Formula  System  Functional  Remark  Highest harmonic wavenumber of the defect's atoms, with the host held [cm-1]  Bader charge of that F [e]
fluorine incorporated in place of oxygen in an amorphous InGaZnO4 network quenched at 270 kelvin per picosecond  charge -1, as a fluoride ion, with two electrons trapped near it, with F bonded to Ga at 1.92 Å, Zn at 2.08 Å  r2SCAN  a learned potential made the glass; in a larger cell the conduction band may take its electrons  416  -0.82